Calculated properties

Within r2SCAN meta-GGA, Mg2CuGaSe4 (space group Aem2) (remark: doubtful) is found to have a m_h* (harmonic average over directions) of 0.626 m_0.
Within GLLB-SC, InAlSe2 (space group I-42d) (at 1 GPa) is found to have a m_h* (harmonic average over directions) of 0.479 m_0.
Al7Sb5As2 (space group R3m) (+1% biaxial strain in the (0001) plane) was studied in r2SCAN meta-GGA, where its m_h* (harmonic average over directions) equals 0.252 m_0, its ΔE vs. the undeformed cell equals 2.223 meV per atom and its mean in-plane normal stress in the tension-positive convention equals 1.274 GPa.
Cu2SO4 (space group P2/c) was studied in rev-vdW-DF2, where its m_h* (harmonic average over directions) equals 1.769 m_0.
Rb2GeClBr5 (space group I4mm) (+1.6% equibiaxial strain in (001)) was studied in MGGAC (remark: doubtful), where its m_h* (harmonic average over directions) equals 1.486 m_0.
LaScAl2O6 (space group P4/mmm) (+1.5% [100]/[001] shear strain) was studied in DFT-LDA, where its m_h* (harmonic average over directions) equals 0.745 m_0.
Within vdW-DF-C09, Sr2HfPtO6 (space group Fm-3m) (remark: doubtful) is found to have a m_h* (harmonic average over directions) of 1.628 m_0.
Within DFT (PBEsol), hexagonal yttrium(III) oxide (space group P-3m1) (ε_[11-20] = -2%, uniaxial) is found to have a m_h* (harmonic average over directions) of 0.875 m_0, a ΔE vs. the undeformed cell of 1.460 meV per atom and a uniaxial normal stress (compression negative) of -1.731 GPa.
Within rVV10, C4H8N10S8 (space group P-1) (remark: doubtful) is found to have a m_h* (harmonic average over directions) of 2.562 m_0.
Within mBJ, CuCd2GaS4 (space group Pmn21) is found to have a m_h* (harmonic average over directions) of 1.326 m_0.
Within r2SCAN meta-GGA, Zn4GaAlO7 (space group P63/mmc) is found to have a m_h* (harmonic average over directions) of 1.072 m_0.
Within r2SCAN meta-GGA, trilithium arsenate (space group P-43n) (+1.5% equibiaxial strain in (001)) is found to have a m_h* (harmonic average over directions) of 1.828 m_0, a median of the optical transition energies of 10.79 eV, a ΔE vs. the undeformed cell of 2.015 meV per atom and a mean in-plane normal stress in the tension-positive convention of 2.352 GPa.